Simulation summary

compound; case; functional; work function after adsorption [eV]
clean (100) surface of copper; intact adsorbed BCl3, adsorbed at a surface density of 0.99 × 10¹⁴ per cm²; r²SCAN on r²SCAN+rVV10 geometries; 4.70